MgBeZnTe3 (space group P3m1), (11-20) surface, 6.4 Å film by HSE06 -> calculated minimum vertical band gap 2.686 eV